slab model of the orthorhombic Pca21 Hf0.5Zr0.5O2 (100) surface (free-standing, 6 cation layers), polar c axis, alternate Hf and Zr layers, 1 × 2 in-plane cell, bare surfaces, 1 Be-for-Hf substitution and 1 O vacancy per 51 Å² cell, dopants in the next-to-outermost cation plane at the face that had the lower vacuum level before doping / PBEsol on r2SCAN+rVV10 geometries (remark: the same calculation in r2SCAN+rVV10 missed its lab check; the doped film is only metastable; the doped film is only metastable with the dopants in the middle; includes a rearrangement of a face with the dopants in the middle) / Be segregation energy relative to the film center, negative when favorable -1.744 eV per Be